Computed values

PET-OMat-S (machine-learned potential) gives Hf2FeMg (P4/mmm) a volume of 19.3 Å³/atom.

MACE-MPA-0 (machine-learned potential) gives Bi8Te3 (R-3m) (biaxially strained by -1% in the (0001) plane) a volume of 36.5 Å³/atom.